Calculated properties

| Crystal | Case | Functional | Remark | Result |
|---|---|---|---|---|
| unpassivated Al(111) surface | reaction WCl5 → WCl4* + Cl* (dissociative adsorption), in-plane supercell area 1.10 nm² | r²SCAN+rVV10 | this method missed its lab check on barriers | ΔE‡ (from the adsorbed state) 0.15 eV; E_TS relative to separated reactants -2.75 eV; E_a,rev 0.46 eV |
| 4H-SiC | complex formed by titanium at the silicon position and fluorine at an interstitial site, 4H polytype, charge 0, spin 1/2, on the quasi-cubic site of Si, about Cs symmetry, nucleus: Ti with 1 F at 1.87 Å, 4 C at 1.99 to 2.20 Å and 3 Si at 2.53 to 2.58 Å, part of the defect and with the most spin | r²SCAN on HSE06 geometries | this charge is never the stable one | integrated spin magnetization in the atom's Voronoi volume 0.585 electrons |